crystal, space group, case, method, remark, result
the reaction CH3C(C)CHC(CH3)CO* → CH3C(C)CHCCH3* + CO* on Ru(0001), -, -, rev-vdW-DF2, -, "d(C–C) at the saddle point for the bond being cleaved 1.62 Å; magnitude of the imaginary vibrational wavenumber at the saddle point, slab kept rigid 133 cm⁻¹; net Bader charge on the adsorbate in the activated complex -0.91 e; zero-point energy correction to the forward activation energy -0.09 eV"
InP (F-43m) with C on 6.25% of the P sites (1.2×10²¹ cm⁻³), -, "periodic array of neutral dopants, at the undoped r2SCAN+rVV10 lattice, no spin-orbit coupling", LAK on r²SCAN geometries, not checked against measurements, "rigid-band EV − EF of the undoped host at the same hole density 0.258 eV; DOS at the Fermi level in the rigid-band approximation (undoped host, same hole density) 7.5e+21 per eV per cm³"
"(100) surface of silicon, initially bare with p(2×2) buckled dimers, after addition of 10.2 chlorine atoms per square nanometer", -, "one impact of a neutral 25 eV Ar atom, incident along the normal, on a line that passes 1.55 Å from Cl 0.7 Å below the top and 1.81 Å from Cl 1.9 Å below the top, slab at 0 K, depths below the host's highest atom, negative above it", r²SCAN molecular dynamics, "one trajectory, not a mean", depth of the projectile at t = 1.2 fs -2.65 Å; depth of the projectile at t = 7.1 fs -2.00 Å; depth of the projectile at t = 13 fs -1.35 Å; depth of the projectile at t = 19.1 fs -0.71 Å; depth of the projectile at t = 25.7 fs -0.07 Å; depth of the projectile at t = 32.9 fs 0.53 Å
amorphous form of InGaZnO4, -, "O atom (bonded to 1 In, 1 Ga and 2 Zn; 3.68 Å from the defect) at an O vacancy holding one H (charge +1; as H on metal; the missing O was bonded to 2 In and 1 Zn; nearest metals In at 2.1 Å, In at 2.1 Å, Zn at 2.3 Å, Ga at 2.9 Å and Zn at 3.1 Å)", r²SCAN, "not checked against measurements; a learned potential made the glass; the structure isn't a minimum in HSE06; without the cell's charged background, about 0.2 eV higher per unit of positive charge; with the core hole its sign may differ", "O 1s binding energy shift without final-state effects, relative to the O average in the defect-free film -0.38 eV; O 1s BE shift (initial state only, same atom, defective minus pristine) 0.11 eV"
cubic zinc selenide, -, Ge-for-Zn substitution (Ge_{Zn}), HSE06, -, "r_min(Ge–Se), charge state q = +1 2.50 Å; Ge off-site displacement, q = +1 0.04 Å"
platinum dialuminide, No. 225, N trapped at a vacancy of Pt, RPBE on rescaled r²SCAN geometries, "not checked against measurements; a lower, broken-up form of the interstitial isn't counted", log₁₀ cv for 50% N trapping at 100 °C (cv in vacancies per host atom) -33.0; log₁₀ cv for 50% N trapping at 400 °C (cv in vacancies per host atom) -18.6; log₁₀ cv for 50% N trapping at 800 °C (cv in vacancies per host atom) -11.9
the aqueous cleavage of the Si-O bond of Si(OH)3-OSiH3 (a cluster model of SiO2) by H3PO4, -, "3 further explicit waters, etchant at 1 mol/L, associative path", ωB97M-V/SMD//B3LYP-D4, this method missed its lab check; the change with temperature is unreliable, Gibbs free energy barrier at 80 °C (largest rise from the reactants or any preceding minimum) 81.5 kJ/mol; log10 of the pseudo-first-order Eyring rate constant per bond in s⁻¹ at 80 °C and 1 mol/L etchant 0.8; Gibbs free energy barrier at 160 °C (largest rise from the reactants or any preceding minimum) 99.2 kJ/mol; log10 of the pseudo-first-order Eyring rate constant per bond in s⁻¹ at 160 °C and 1 mol/L etchant 1.0
a-In–Ga–Zn–O with cation ratio In:Ga:Zn = 2:1:1, -, "O atom (bonded to 1 In, 1 Ga and 1 Zn at 1.79 to 2.15 Å), melt-quench model no. 5, without defects", r²SCAN with semicore states, such values missed their lab check; a learned potential made the glass, ¹⁷O quadrupole coupling constant (C_Q) 4.40 MHz
interstitial H in amorphous In-Ga-Zn oxide (In:Ga:Zn = 1:1:4), -, "Fermi level at the conduction band minimum, against ½H2", HSE06, a learned potential made the glass; not checked against measurements, "site-to-site variation (standard deviation) of ΔHf for the defect with charge +1 0.22 eV; site-to-site standard deviation of the defect formation energy (q = -1, hydride only for q = -1) 0.31 eV"
"amorphous WO3 with 4.1 OH per nm² (a model of tungsten's native oxide), carrying the product of Mo(CO)6 → Mo(CO)5* + CO", -, "H2 adsorbed, 10 Pa gas pressure, 1.46 nm² cell", transition-state theory on rev-vdW-DF2//r²SCAN+rVV10, not checked against measurements; one patch of a glass that a learned potential made; the precursor's own reaction is doubtful, "log10(equilibrium coverage) of the molecularly adsorbed species at 250 °C, as a fraction of sites and with reactions neglected -7.4"
"near-interface Ga dangling bond backed by three N, Si3N4 on the polar faces of GaN", -, "0.6 Å into the GaN from interface 1, the Ga face, (0001), of GaN against Si3N4, total charge 0, reaction: Ga-H + H′2 → Ga-H′ + HH′", RPBE, one path at one site in one model; the H2 is bound to the site; the end is hardly a minimum; not checked against measurements, activation energy of the reverse reaction 0.00 eV; EFS − EIS 0.78 eV
Pd3In, No. 221, -, r²SCAN + Boltzmann transport with electron-phonon scattering, this method missed its lab check on Hall coefficients for a constant mean free path, "ordinary Hall effect (OHE) coefficient at 295 K (weak field, negative for electrons) -0.623 ×10⁻¹⁰ m³/C; lattice-scattering-limited Hall mobility at 295 K 6.3 cm2/V·s"
rhodium, No. 225, "cleavage through a sheet of Mg on Rh sites in the (111) plane, 4.0 Mg atoms/nm² (1 per 4 primitive surface cells), charge-neutral supercell, cleaved between atomic layers 2.19 Å apart, Mg on the relaxed cleavage surface", r²SCAN, -, vacuum work function (of the face with Mg) 4.7 eV
Hf atom inserted into amorphous Ta2N, -, "relaxation started from the biggest holes in the network, averaged over sites", r²SCAN, not checked against measurements; a learned potential made the glass; the glass settled further at some sites, solution energy referenced to bulk Hf -0.61 eV
Cl loss from adsorbed Mo(NH2)Cl3 to give Mo(NH2)Cl2* and Cl* on β-Mo2N(001) with Mo/N termination, -, -, harmonic transition-state theory on rev-vdW-DF2, this method missed its lab check on barriers, "base-10 logarithm of the forward reaction rate constant in s⁻¹ at 200 °C 7.8; base-10 logarithm of the forward reaction rate constant in s⁻¹ at 300 °C 8.7; base-10 logarithm of the forward reaction rate constant in s⁻¹ at 400 °C 9.3; log10 of the reverse rate coefficient in s⁻¹ per surface site at 300 °C, for unit coverages of the reacting species 9.3"
isolated system of one neutral neon atom and one neutral thallium atom, -, "lowest state identified, atoms colliding head-on, vs. initial relative kinetic energy", scalar-relativistic Hartree-Fock, "not checked against measurements; lacks spin-orbit coupling, which matters here", classical turning point at 1 eV 2.211 Å; classical turning point at 3 eV 1.887 Å; classical turning point at 10 eV 1.564 Å; classical turning point at 30 eV 1.297 Å; classical turning point at 100 eV 1.015 Å
4H-SiC, P63mc, "N on C's site next to a vacancy of C, 4H polytype, charge +1, on the C site with 4 Si at 1.89 Å and the C site with 4 Si at 1.88 to 1.90 Å, atom: Si with 2 C at 1.86 to 1.97 Å and 1 N at 1.90 Å, 1.8 Å from the defect", HSE06 ΔSCF on r²SCAN geometries, such values missed their lab check; the frozen core may make Si's shifts 10 to 20% too large, ΔEB(Si 2p) relative to the same site in the perfect lattice 0.57 eV; Si 2p core-level binding energy shift relative to the average over Si sites in the perfect crystal 0.55 eV
amorphous Al2O3 film surface with an areal OH density of 7.2/nm², -, "reaction OH* + OctSH → C8H17S* + H2O (OctSH = 1-octanethiol), A = 2.22 nm² per cell", r²SCAN+rVV10, one patch of a glass that a learned potential made; the slab has a lower form, bond distance of the new Al-S bond in the final state 2.22 Å
SiO2(101) surface (α-cristobalite) bearing 4.9 OH/nm² as single silanols, -, "reaction O-SiH3* + N2O → O-SiH2(OH)* + N2 (oxidant's insertion; following O-H* + SiH3(NiPr2) → O-SiH3* + HNiPr2; the grafted Si is bonded to one O of the surface), A = 1.63 nm² per surface cell", r²SCAN+rVV10, not checked against measurements, "adsorption energy prior to reaction, negative for binding -0.30 eV; E_rxn (separated products vs. separated reactants) -4.07 eV; overall reaction energy at the best site found, separated reactants to separated products -4.32 eV; reaction energy ΔE, separated reactants → adsorbed products (before desorption) -4.23 eV; energy needed to release the adsorbed product into the gas phase 0.17 eV"
Heusler ScAu2In, -, crystal structure from r2SCAN, r²SCAN, -, ρ₀λ figure of merit in the constant-mean-free-path approximation 11.2 ×10⁻¹⁶ Ω m²
silver, No. 225, "step along [1-10] on the (110) surface, non-reconstructed (7 7 -1) vicinal slab, 1 ML step height, 14.2 Å terrace width", RPBE on rescaled PBEsol geometries, "rough, as it depends on the slab's thickness; such dipoles came out smaller than the few measured ones", step-induced dipole moment μ per edge repeat (μ > 0 lowers the work function) -0.010 D
ceria (CeO2), No. 225, "As-for-Ce substitution (As_{Ce}), atoms exchanged with reservoirs of the pure elements", r²SCAN with HSE06 band edges, not checked against measurements, defect formation enthalpy with the Fermi energy at midgap 8.05 eV; thermodynamically stable charge state at EF = E_VBM + Eg/2 1 e
H2PO4⁻ attack on a Si(OSiH3)2F-OSiH3 cluster representing SiO2 with Si–O bond rupture in aqueous medium, -, "3 extra explicit H2O, [etchant] = 1 M, associative pathway", ωB97M-V/SMD//B3LYP-D4, this method missed its lab check; the change with temperature is unreliable, Gibbs free energy barrier at 80 °C (largest rise from the reactants or any preceding minimum) 54.1 kJ/mol; log10 of the pseudo-first-order Eyring rate constant per bond in s⁻¹ at 80 °C and 1 mol/L etchant 4.9; Gibbs free energy barrier at 160 °C (largest rise from the reactants or any preceding minimum) 70.7 kJ/mol; log10 of the pseudo-first-order Eyring rate constant per bond in s⁻¹ at 160 °C and 1 mol/L etchant 4.4
cubic Y2O3, Ia-3, "C on Y's site, on the 24d site with 6 O neighbours at a mean 2.28 Å", HSE06, this method missed its lab check, most positive stable charge 1 e
thermal CoSi ALD on Co/Si-terminated CoSi(100) using Co(iPr-dad)2/SiH3CH3 cycles, -, "doses: 10 Pa for 2 s then 100 Pa for 10 s, with 5 s purges, iPr-dad: 1,4-diisopropyl-1,4-diazabutadiene", a mean-field microkinetic model on rev-vdW-DF2 (worse than guessing on published processes), "this model missed its lab check; growth from the precursor alone may be false; the model has no sink for the precursor's carbon, so any that stays limits growth; no growth of CoSi, with solid Si3N4 favoured; that may be false, as this functional puts deposition too far uphill; not yet steady", net Co deposition per ALD cycle at 100 °C 0.0083 atoms/nm²; net Si deposition per ALD cycle at 100 °C 0.017 atoms/nm²
"(benzene)(1,3-cyclohexadiene)ruthenium adsorbed on amorphous Si3N4 with 4.3 NH2 and 4.3 NH per nm²", -, "molecular adsorption, coverage 0.86 nm⁻²", HSE06-D3//r²SCAN+rVV10, "not checked against measurements; one small patch, and a learned potential made the glass; the surface is metastable, as it has a lower form", "E_slab+ads − E_slab − E_ads,free -1.03 eV"
Cu substituting for Co at the coincidence interface of Si-terminated CoSi2(111) with Ti(0001), -, "solute coverage 1 atom per 0.86 nm², 7:12 coincidence cell, 10.9° rotation, Ti strained -2.2% and -2.2%", r²SCAN, "not checked against measurements; an idealized interface, with no sites tried inside the Ti; the partner has distorted; the fracture surfaces are metastable; the host has moments that may be an artifact; the interface was relaxed in a higher electronic state; the conductor would break within itself first", "bulk-to-free-surface segregation energy of a substitutional solute, bulk CoSi2 to CoSi2 fracture surface (negative ⇒ segregation favoured) -0.58 eV"
the reactant complex of the gas-phase ligand exchange Ru(CH3)Cp(CO)2 + AlH3 → RuH(CH3)(CO)2 + AlH2Cp, -, singlet, ωB97M-V//ωB97X-D3(BJ), not checked against measurements, enthalpy at 298 K with respect to the infinitely separated reactants -49.7 kJ/mol
gaseous AlMe2(iPr), -, name: isopropyldimethylaluminium, B2GP-PLYP-D3(BJ)//ωB97X-D3(BJ), -, IE_v 8.81 eV; adiabatic ionisation energy 7.89 eV
second intermediate in the aqueous cleavage of the Si-Cl bond of SiCl2(OH)-Cl by water, -, "3 further explicit waters, in pure water, associative path; at this point: adduct", ωB97M-V/SMD//B3LYP-D4, -, Wiberg bond order between the central Si and the leaving Cl 0.48; IAO partial charge of the central Si 1.49 e; charge of the departing Cl atom in the intrinsic atomic orbital basis -0.61 e
a-In–Ga–Zn–O with cation ratio In:Ga:Zn = 3:2:1, -, "H atom (of a hydroxyl; nearest O at 0.985 and 1.79 Å; its O has In at 2.09 Å (which has 5 O), In at 2.19 Å (6 O)) at interstitial H (charge +1; as a hydroxyl; nearest metals In at 2.5 Å, In at 2.7 Å, In at 2.7 Å, In at 2.9 Å and Ga at 2.9 Å)", r²SCAN, "such values missed their lab check, which had only other elements; a learned potential made the glass", ²H quadrupolar coupling constant (C_Q) 0.234 MHz; electric-field-gradient (EFG) asymmetry η 0.05
substitution of Si by P at the coincidence interface formed by the Si-terminated (111) surface of CoSi2 and the Ta-terminated (0001) surface of WC-type TaN, -, "solute occupying an Si site 1.2 Å from the interface plane, one per 0.86 nm², surface cells matched 7:12, rotated by 10.9°, TaN strained -2.2% and -2.2%", r²SCAN, "not checked against measurements; an idealized interface, with no sites tried inside the TaN", "bulk-to-segregation-site energy difference for the solute, substitutional in bulk CoSi2 as reference (negative = exothermic segregation) -0.58 eV"